DFT results

amorphous In-Ga oxide (In:Ga = 2:1), O atom (bonded to 4 In; 3.37 Å from the defect) at an O vacancy holding two H (charge +2; as one H on metal and a hydroxyl; the missing O was bonded to 2 In and 2 Ga; nearest metals Ga at 1.9 Å, In at 2.2 Å, In at 2.3 Å, Ga at 3.3 Å and Ga at 3.5 Å)
functional: HSE06 on r²SCAN geometries
remark: such values missed their lab check; a learned potential made the glass; the sign means little, as η is near 1
C_Q(¹⁷O): 1.69 MHz

amorphous In-Zn oxide (In:Zn = 5:1), O atom (bonded to 2 In and 1 Zn; 1.75 Å from the defect) at interstitial H (charge +1; as a hydroxyl; nearest metals Zn at 2.4 Å, In at 2.6 Å, Zn at 2.7 Å, In at 2.7 Å and In at 2.8 Å)
functional: DFT-r2SCAN
remark: such values missed their lab check; a learned potential made the glass
C_Q(¹⁷O): -3.48 MHz
EFG tensor asymmetry: 0.84

amorphous GaZnO_x (Ga/Zn = 1/5), O atom (bonded to 1 Ga and 3 Zn; 2.55 Å from the defect) at an O vacancy with one H 2.6 Å away (charge -1; as H on metal; the missing O was bonded to 1 Ga and 2 Zn; the metals nearest to the vacant site are Zn at 1.4 Å, Zn at 1.5 Å, Zn at 1.8 Å, Ga at 2.5 Å and Zn at 2.9 Å)
functional: LAK on r²SCAN geometries
remark: such values missed their lab check; a learned potential made the glass; it may ionize in a larger cell; metals trap two of the electrons, and in HSE06 such forms are almost never as stable as charge +1
C_Q(¹⁷O): -2.98 MHz

amorphous In-Ga-Zn oxide (In:Ga:Zn = 1:3:6), O atom (bonded to 1 Ga and 2 Zn; 3.95 Å from the defect) at an O vacancy holding two H (charge +2; as one H on metal and a hydroxyl; the missing O was bonded to 2 Ga and 1 Zn; nearest metals Ga at 1.8 Å, Ga at 1.9 Å, Zn at 2.6 Å, Zn at 3.2 Å and Ga at 3.4 Å)
functional: HSE06 on r²SCAN geometries
remark: such values missed their lab check; a learned potential made the glass
C_Q(¹⁷O): 4.81 MHz

a-Ga2O3, O atom (bonded to 3 Ga; 3.17 Å from the defect) at interstitial H (charge +1; as a hydroxyl; nearest metals Ga at 2.4 Å, Ga at 2.4 Å, Ga at 2.8 Å, Ga at 3.0 Å and Ga at 3.3 Å)
functional: DFT-r2SCAN
remark: such values missed their lab check; a learned potential made the glass
C_Q(¹⁷O): 4.34 MHz
EFG tensor asymmetry: 0.17

amorphous In-Ga oxide (In:Ga = 1:5), O atom (bonded to 1 In and 3 Ga at 1.87 to 2.19 Å), defect-free, quenched sample 8
functional: DFT-r2SCAN
remark: such values missed their lab check; a learned potential made the glass
C_Q(¹⁷O): -1.52 MHz
EFG tensor asymmetry: 0.66

amorphous GaZnO_x (Ga/Zn = 2/1), O atom (bonded to 2 Ga and 1 Zn; 3.56 Å from the defect) at interstitial H (charge -1; as a hydroxyl; nearest metals Ga at 2.4 Å, Ga at 2.6 Å, Ga at 2.8 Å, Ga at 2.9 Å and Ga at 3.1 Å)
functional: HSE06 on r²SCAN geometries
remark: such values missed their lab check; a learned potential made the glass; metals trap two of the electrons
C_Q(¹⁷O): 6.07 MHz

amorphous In-Ga-Zn oxide (In:Ga:Zn = 2:3:1), O atom (bonded to 2 Ga and 1 Zn; 2.71 Å from the defect) at an O vacancy (charge +2; the missing O was bonded to 2 Ga and 1 Zn; nearest metals Ga at 2.0 Å, Zn at 2.1 Å, Zn at 2.7 Å, Ga at 3.2 Å and Ga at 3.2 Å)
functional: HSE06 on r²SCAN geometries
remark: such values missed their lab check; a learned potential made the glass; includes a lasting rearrangement of the glass
C_Q(¹⁷O): 5.05 MHz

amorphous InZnO_x (In/Zn = 2/1), O atom (bonded to 4 In; 3.82 Å from the defect) at interstitial H (charge +1; as a hydroxyl; nearest metals Zn at 2.4 Å, In at 2.6 Å, In at 2.7 Å, In at 2.7 Å and Zn at 3.0 Å)
functional: HSE06 on r²SCAN geometries
remark: such values missed their lab check; a learned potential made the glass; includes a lasting rearrangement of the glass; the sign means little, as η is near 1
C_Q(¹⁷O): 1.64 MHz

amorphous 3:1:1 indium-gallium-zinc oxide, O atom (bonded to 3 In and 1 Zn; 2.97 Å from the defect) at an O vacancy (charge 0; the missing O was bonded to 2 In and 1 Ga; nearest metals In at 1.4 Å, Ga at 1.8 Å, In at 2.9 Å, In at 3.3 Å and Zn at 3.5 Å)
functional: HSE06 on r²SCAN geometries
remark: such values missed their lab check; a learned potential made the glass; includes a lasting rearrangement of the glass
C_Q(¹⁷O): -3.78 MHz

a-InGaZnO4 (cooling rate 3 K/ps), O atom (bonded to 1 In, 1 Ga and 2 Zn; 3.57 Å from the defect) at interstitial H (charge +1; as a hydroxyl; nearest metals Ga at 2.4 Å, Zn at 2.5 Å, In at 2.9 Å, Zn at 3.0 Å and Ga at 3.3 Å)
functional: HSE06 on r²SCAN geometries
remark: such values missed their lab check; a learned potential made the glass
C_Q(¹⁷O): 3.54 MHz

amorphous Ga-Zn oxide (Ga:Zn = 1:1), O atom (bonded to 2 Ga and 1 Zn; 3.62 Å from the defect) at an O vacancy (charge +2; the missing O was bonded to 2 Ga and 2 Zn; nearest metals Ga at 1.8 Å, Ga at 2.0 Å, Zn at 2.1 Å, Zn at 2.6 Å and Zn at 3.4 Å)
functional: HSE06 on r²SCAN geometries
remark: such values missed their lab check; a learned potential made the glass
C_Q(¹⁷O): 5.83 MHz